First-principles data

an adlayer of CH3O on Al-terminated Ni2Al3(10-11), 1.21 nm² cell by optB88-vdW//rev-vdW-DF2 (remark: not checked against measurements) => mean formation energy per adsorbate (0.8 per nm², against CH4(g), H2O(g) and H2(g)) -0.94 eV, mean formation energy per adsorbate (2.5 per nm², against CH4(g), H2O(g) and H2(g)) -0.84 eV, mean formation energy per adsorbate (4.1 per nm², against CH4(g), H2O(g) and H2(g)) -0.78 eV, mean formation energy per adsorbate (5.8 per nm², against CH4(g), H2O(g) and H2(g)) -0.72 eV
CH$_3$O adsorbed on Si/Ti-terminated Ti$_5$Si$_3$(0001), 1.44 nm² cell by optB88-vdW//rev-vdW-DF2 (remark: not checked against measurements; the surface itself rearranges; the program warned about an electronic state) => mean formation energy per adsorbate (9.7 per nm², against CH4(g), H2O(g) and H2(g)) -0.19 eV